formula, symmetry, method, adsorption energy of Cl by the try's functional [eV], adsorption energy of OH by the try's functional [eV], adsorption energy of Cl less that of OH by the try's functional [eV]
cubic HfCu4In (1 1 1), F-43m, r2SCAN meta-GGA, -1.39, -0.76, -0.63